DFT results

Crystal	Space group	Method	Result
PbICl (lead chloride iodide)	P-62m	r2SCAN meta-GGA	high-frequency dielectric constant 6.98
Ta2O7Te	C2	r2SCAN meta-GGA	high-frequency dielectric constant 5.02
MgMoTeO6 (magnesium telluromolybdate)	P21212	r2SCAN meta-GGA	high-frequency dielectric constant 4.23
CsLi3Cl4	I-4m2	r2SCAN meta-GGA	high-frequency dielectric constant 2.52; lowest optical phonon frequency at Γ 58 cm⁻¹; highest zone-centre vibrational frequency including the LO shift 415 cm⁻¹; mean wavenumber of the polar vibrational modes 120 cm⁻¹
KTaSiS5	P1	r2SCAN meta-GGA	high-frequency dielectric constant 5.97
In2Mg3N4	P-3m1	r2SCAN meta-GGA	high-frequency dielectric constant 7.00; lowest optical phonon frequency at Γ 75 cm⁻¹; highest zone-centre vibrational frequency including the LO shift 671 cm⁻¹; mean wavenumber of the polar vibrational modes 165 cm⁻¹
PmTaO4	P21/c	r2SCAN meta-GGA	high-frequency dielectric constant 4.65; lowest optical phonon frequency at Γ 52 cm⁻¹; highest zone-centre vibrational frequency including the LO shift 863 cm⁻¹; mean wavenumber of the polar vibrational modes 139 cm⁻¹
TiHg2Te4	I-4	r2SCAN meta-GGA	high-frequency dielectric constant 13.33
ZnCa2P2	Pmmn	r2SCAN meta-GGA	high-frequency dielectric constant 8.78; lowest optical phonon frequency at Γ 66 cm⁻¹; highest zone-centre vibrational frequency including the LO shift 375 cm⁻¹
BeLiSi2P	P3m1	r2SCAN meta-GGA	high-frequency dielectric constant 11.67; lowest optical phonon frequency at Γ 159 cm⁻¹; highest zone-centre vibrational frequency including the LO shift 583 cm⁻¹; Pekar factor 1/ε∞ − 1/ε_0 0.0137
CdSbSe2I	C2/m	r2SCAN meta-GGA	high-frequency dielectric constant 9.11; lowest optical phonon frequency at Γ 29 cm⁻¹; highest zone-centre vibrational frequency including the LO shift 225 cm⁻¹; mean wavenumber of the polar vibrational modes 42 cm⁻¹
ZrMgLa2O6	P21/m	r2SCAN meta-GGA	high-frequency dielectric constant 4.38; lowest optical phonon frequency at Γ 90 cm⁻¹; highest zone-centre vibrational frequency including the LO shift 723 cm⁻¹; mean wavenumber of the polar vibrational modes 173 cm⁻¹
petedunnite (ZnCaSi2O6)	-	r2SCAN meta-GGA	high-frequency dielectric constant 3.07
NaCuTa2N4	P-3m1	r2SCAN meta-GGA	high-frequency dielectric constant 9.86; lowest optical phonon frequency at Γ 28 cm⁻¹; highest zone-centre vibrational frequency including the LO shift 769 cm⁻¹; mean wavenumber of the polar vibrational modes 59 cm⁻¹
half-Heusler lithium zinc phosphide	-	HSE06 hybrid DFT	high-frequency dielectric constant 8.36; lowest optical phonon frequency at Γ 235 cm⁻¹; highest zone-centre vibrational frequency including the LO shift 422 cm⁻¹
GaScBi2O6	R3	HSE06 hybrid DFT	high-frequency dielectric constant 5.01; lowest optical phonon frequency at Γ 73 cm⁻¹; highest zone-centre vibrational frequency including the LO shift 697 cm⁻¹
MgLiSCl	Pmc21	r2SCAN meta-GGA	high-frequency dielectric constant 3.04; lowest optical phonon frequency at Γ 57 cm⁻¹; highest zone-centre vibrational frequency including the LO shift 450 cm⁻¹
TiNaF5	Immm	DFT (PBEsol)	high-frequency dielectric constant 2.20; lowest optical phonon frequency at Γ 38 cm⁻¹; highest zone-centre vibrational frequency including the LO shift 753 cm⁻¹; birefringence in the static limit 2.67; lowest IR-active phonon frequency 88 cm⁻¹
AuSiP	R3m	r2SCAN meta-GGA	high-frequency dielectric constant 12.51
NaHF2 (sodium hydrogen fluoride)	I4/mcm	r2SCAN meta-GGA	high-frequency dielectric constant 1.85; lowest optic-mode frequency ω_opt,min 113 cm⁻¹; highest zone-centre vibrational frequency including the LO shift 1807 cm⁻¹; Na vibrational wavenumber (in phase with its own images) 189 cm⁻¹
tetragonal cesium pertechnetate	-	r2SCAN meta-GGA	high-frequency dielectric constant 2.61; lowest optic-mode frequency ω_opt,min 18 cm⁻¹; highest zone-centre vibrational frequency including the LO shift 966 cm⁻¹; width of the negative-permittivity region between 770 and 1250 cm⁻¹ 39 cm⁻¹
Cs2HfO3	Cmcm	r2SCAN meta-GGA	high-frequency dielectric constant 3.28; lowest optical phonon frequency at Γ 44 cm⁻¹; highest zone-centre vibrational frequency including the LO shift 720 cm⁻¹
VBiPbO5	C2/m	r2SCAN meta-GGA	high-frequency dielectric constant 5.19; lowest optical phonon frequency at Γ 13 cm⁻¹; highest zone-centre vibrational frequency including the LO shift 913 cm⁻¹
Li2GeWO6	R3	DFT (PBEsol)	high-frequency dielectric constant 5.31; lowest optical phonon frequency at Γ 188 cm⁻¹; highest zone-centre vibrational frequency including the LO shift 887 cm⁻¹; mean wavenumber of the polar vibrational modes 217 cm⁻¹